DFT results

At the rVV10 level, a neutral S-site vacancy (VS) (site 2 of 4) in Hf₃NbS₈ [#164] (36 atoms/cell) shows a near-Fermi-level density of states (DOS, window half-width ≈ 0.4 eV) of 0.232 states/eV per atom. According to r2SCAN meta-GGA, the (1 1 0) surface plane of ScHf₄Rh₅ [#123] (film 6.9 angstroms in thickness) has an average nearest-neighbour interatomic distance of 2.714 Å, a vertical distance between the film's topmost and bottommost nuclei of 4.725 Å and a minimum nearest-neighbour distance of 2.604 Å.